Calculated properties

Calculations on the surface step with line direction [1-11] on the (110) plane of cubic ruthenium monoaluminide [Pm-3m, No. 221] (obtained from the unreconstructed stepped (5 4 -1) surface with single-layer steps and 10.9 Å terraces) with RPBE on rescaled PBEsol geometries (remark: the same calculation in r2SCAN+rVV10 missed its lab check) yield a step energy per repeat unit along the edge of 721 meV and a step line energy of 137.9 meV/Å.
With PBEsol, we obtain for the [11-2]-oriented open step edge on the (111) face of nickel disilicide (fluorite-type, stepped (132) surface, no reconstruction, full Si-Ni-Si terrace termination, terrace width = 7.6 Å, step height = 1 layer, minimum-energy edge (PBEsol, mid-range μ), CN_min = 5 (Si), stoichiometric) (remark: the same calculation in r2SCAN+rVV10 missed its lab check) a step energy per repeat unit along the edge of 1208 meV and a step line energy of 182.9 meV/Å.